DFT results

Ti3Co5 (P4/mmm) / DFT-LDA / magnetic moment: 0.6 μ_B/atom
LaMnPtGe2 (I-4m2, no. 119), biaxially strained by -2% in the (001) plane / mBEEF / magnetic moment: 0.0 μ_B/atom
RbTiBr3 (P6_3/mmc, no. 194), under biaxial strain of -2.4% in the (11-20) plane, other dimensions fixed / r²SCAN (remark: doubtful: the k-mesh, or the interpolation on it, may be too coarse) / magnetic moment: 0.3 μ_B/atom
CuMnO2 (P-1, no. 2), uniaxially strained by +0.5% along [100] / GGA-PBEsol / magnetic moment: 0.0 μ_B/atom
NaFeO6I (P312, no. 149), pressurized to 5 GPa / M08-SO / magnetic moment: 0.2 μ_B/atom
TiAlO3 (R-3, no. 148), biaxially strained by +1.5% in the (0001) plane / GGA-PBEsol / magnetic moment: 0.2 μ_B/atom
Ti3Co13 (P-6m2) / r²SCAN (remark: doubtful) / magnetic moment: 1.0 μ_B/atom
NiCu5 (P-3m1, no. 164) / GGA-PBEsol / magnetic moment: 0.0 μ_B/atom
CaLaFe4Ge4 (P4/mmm, no. 123) / PBEsol+SOC / magnetic moment: 0.9 μ_B/atom
L12 UAl3, [001] axis strained by +2.25%, remaining dimensions unchanged / PBEsol+SOC (remark: not the ground state) / magnetic moment: 0.5 μ_B/atom
Co3Pt2Ni (P3m1, no. 156), with the lattice vectors of Ru3Pt2Ni / DFT-LDA / magnetic moment: 1.1 μ_B/atom
CoNi2Ge (P4/mmm, no. 123) / r2SCAN+rVV10 / magnetic moment: 0.5 μ_B/atom
Ti3Au5 (P4/mmm, no. 123) / rSCAN / magnetic moment: 0.3 μ_B/atom
RbLi2CrO4 (I-42m, no. 121), AFM stacking of FM (101) layers / PBEsol+SOC / magnetic moment: 0.0 μ_B/atom
Co2AlInO8 (P-1), spins alternating (010) planes / r²SCAN / magnetic moment: 0.0 μ_B/atom
Fe2Co (P-3m1, no. 164), under biaxial strain of +2.4% in the (0001) plane, other dimensions fixed / PBEsol+SOC / magnetic moment: 2.3 μ_B/atom
FeIr2Co (Pmmn), +2% biaxial strain in the (001) plane / r²SCAN / magnetic moment: 1.1 μ_B/atom
Co4PdPt3 (Cm, no. 8) / SOGGA / magnetic moment: 1.1 μ_B/atom
Co5Ni3Fe2 (Amm2, no. 38), with the lattice vectors of Co5Ni3Pt2 / HSE / magnetic moment: 1.8 μ_B/atom
AlVNb2O8 (Cm, no. 8), AFM stacking of FM (110) layers / r²SCAN / magnetic moment: 0.0 μ_B/atom
Fe3Ga (Pm-3n, no. 223) / v2-sregTM / magnetic moment: 1.8 μ_B/atom
Eu2H3Cl (P-3m1) / M06-SX / magnetic moment: 2.3 μ_B/atom
Ni4Ag3 (I4/mmm, no. 139) / DFT-LDA / magnetic moment: 0.3 μ_B/atom
Co3Ag3Cu (Cm) / optB88-vdW / magnetic moment: 0.7 μ_B/atom
L12 Fe3Pt (Pm-3m, no. 221), uniaxially strained by +4.5% along [110] / r2SCAN+rVV10 / magnetic moment: 2.3 μ_B/atom [expt.: unstrained Fe3Pt (Cu3Au (L1_2) type, ordered, Pm-3m): saturation moment per atom 2.2 μB (extrapolated to 0 K, magnetization)]
Y2FeO4 (I4/mmm) / r²SCAN / magnetic moment: 0.5 μ_B/atom
MoPt3 (Pm-3m, no. 221) / rSCAN / magnetic moment: 0.5 μ_B/atom
C14H22CuN4 (P-1) / rVV10 / magnetic moment: 0.0 μ_B/atom
Co3Cu2Al (C2/m, no. 12) / GGA-PBEsol / magnetic moment: 0.6 μ_B/atom
USiS (P4/nmm, no. 129), biaxially strained by +0.8% in the (001) plane / DFT-LDA / magnetic moment: 0.5 μ_B/atom
HoFe3Cu2 (P6/mmm, no. 191) / BLYP+U / magnetic moment: 1.5 μ_B/atom
Rb2MnH4 (I4/mmm), on the lattice of Rb2MgH4 / BEEF-vdW / magnetic moment: 0.7 μ_B/atom